DFT results

Formula & Space group & Theory & Remark & Result \\
\hline
Li₂OsVO₆ & #146 & r2SCAN & - & largest local moment 1.01 μB; magnetic polarization J 0.00 T; energy gain of the FM state over the most stable alternative spin configuration -114 meV per magnetic atom \\
tetragonal MnCu$_{3}$As & P4/nmm & r2SCAN+rVV10 & - & largest local moment 3.80 μB; magnetic polarization J 0.00 T; Fermi-level spin polarization magnitude 0.0 %; energy gain of the FM state over the most stable alternative spin configuration -122.1 meV per magnetic atom \\
K2V3SbO10 & Pna21 & r2SCAN+U & the magnetic order is undecided & largest local moment 1.47 μB; magnetic polarization J 0.00 T; energy gain of the FM state over the most stable alternative spin configuration -1 meV per magnetic atom \\
monoclinic Lu$_{2}$OsO$_{5}$ & C2/m & r2SCAN & - & largest local moment 0.52 μB; magnetic polarization J 0.12 T; Fermi-level spin polarization magnitude 100 %; energy gain of the FM state over the most stable alternative spin configuration 0.0 meV per magnetic atom \\
cubic MnIn$_{3}$As$_{4}$ & P$\bar{4}$3m & PBE & - & largest local moment 3.61 μB; magnetic polarization J 0.21 T; Fermi-level spin polarization magnitude 100 %; energy gain of the FM state over the most stable alternative spin configuration 19 meV per magnetic atom \\
cubic NpCo$_{2}$Al & Fm$\bar{3}$m & r2SCAN & - & largest local moment 3.24 μB; magnetic polarization J 0.27 T; Fermi-level spin polarization magnitude 21 % \\
cubic LaHg$_{2}$MoF$_{6}$ & Fm$\bar{3}$m & r2SCAN+U & - & largest local moment 1.79 μB; magnetic polarization J 0.00 T; energy gain of the FM state over the most stable alternative spin configuration -1 meV per magnetic atom \\
monoclinic Li$_{2}$Fe$_{3}$SbO$_{8}$ & Cm & HSE06 & - & largest local moment 3.92 μB; magnetic polarization J 0.39 T; energy gain of the FM state over the most stable alternative spin configuration -90 meV per magnetic atom \\
orthorhombic KCo$_{2}$F$_{6}$ & Imma & r2SCAN+U & - & largest local moment 3.13 μB; magnetic polarization J 0.09 T; energy gain of the FM state over the most stable alternative spin configuration -36 meV per magnetic atom \\
K2Ni3F12 & P-4m2 & r2SCAN+U & the magnetic order is undecided & largest local moment 1.56 μB; magnetic polarization J 0.14 T; Fermi-level spin polarization magnitude 80 %; energy gain of the FM state over the most stable alternative spin configuration 0.0 meV per magnetic atom \\
cubic ScHfFe$_{4}$ & F$\bar{4}$3m & r2SCAN & - & largest local moment 2.48 μB; magnetic polarization J 0.94 T; Fermi-level spin polarization magnitude 1 %; energy gain of the FM state over the most stable alternative spin configuration 119 meV per magnetic atom \\
tetragonal La$_{2}$V$_{2}$As$_{2}$O$_{3}$ & I4/mmm & r2SCAN & - & largest local moment 1.32 μB; magnetic polarization J 0.00 T; Fermi-level spin polarization magnitude 0.0 %; energy gain of the FM state over the most stable alternative spin configuration -17.2 meV per magnetic atom \\
monoclinic K$_{2}$NiMnCl$_{6}$ & P2$_{1}$/c & r2SCAN+U+rVV10 & - & largest local moment 4.43 μB; magnetic polarization J 0.00 T; energy gain of the FM state over the most stable alternative spin configuration -76 meV per magnetic atom \\
CoCrHTeO6 & Pc & r2SCAN+U & - & largest local moment 2.61 μB; magnetic polarization J 0.00 T; energy gain of the FM state over the most stable alternative spin configuration -13 meV per magnetic atom \\
triclinic NiCoO$_{2}$F & P$\bar{1}$ & r2SCAN+rVV10 & - & largest local moment 1.55 μB; magnetic polarization J 0.00 T; energy gain of the FM state over the most stable alternative spin configuration -37 meV per magnetic atom \\
hexagonal OsZn & P$\bar{6}$m2 & r2SCAN & - & largest local moment 0.28 μB; magnetic polarization J 0.00 T; Fermi-level spin polarization magnitude 0.0 %; energy gain of the FM state over the most stable alternative spin configuration -2.3 meV per magnetic atom \\
KFe2Mo2O10H3 & C2/m & r2SCAN+U & - & largest local moment 3.44 μB; magnetic polarization J 0.00 T; energy gain of the FM state over the most stable alternative spin configuration -8 meV per magnetic atom \\
Bi2VO5 & I4mm & r2SCAN+rVV10 & - & largest local moment 0.68 μB; magnetic polarization J 0.00 T; energy gain of the FM state over the most stable alternative spin configuration -31 meV per magnetic atom \\
monoclinic lithium nickelate & C2/m & r2SCAN+U+rVV10 & - & largest local moment 0.97 μB; magnetic polarization J 0.00 T; energy gain of the FM state over the most stable alternative spin configuration -6 meV per magnetic atom \\
monoclinic Li$_{4}$Mg$_{2}$Os$_{2}$O$_{9}$ & C2/m & r2SCAN & - & largest local moment 1.32 μB; magnetic polarization J 0.42 T \\
orthorhombic CeGdAl$_{2}$O$_{6}$ & Pmc2$_{1}$ & PBE & - & largest local moment 6.76 μB; magnetic polarization J 0.64 T; Fermi-level spin polarization magnitude 100 %; energy gain of the FM state over the most stable alternative spin configuration -3 meV per magnetic atom \\
cubic CoCrTe & F$\bar{4}$3m & PBEsol & - & largest local moment 2.75 μB; magnetic polarization J 0.73 T; Fermi-level spin polarization magnitude 100 %; energy gain of the FM state over the most stable alternative spin configuration 139 meV per magnetic atom \\
SrCu3O4 & Cmmm & r2SCAN+rVV10 & - & largest local moment 0.57 μB; magnetic polarization J 0.00 T \\
orthorhombic K$_{2}$NiAs$_{2}$ & Immm & PBE & - & largest local moment 0.40 μB; magnetic polarization J 0.00 T; Fermi-level spin polarization magnitude 0.0 %; energy gain of the FM state over the most stable alternative spin configuration -12 meV per magnetic atom \\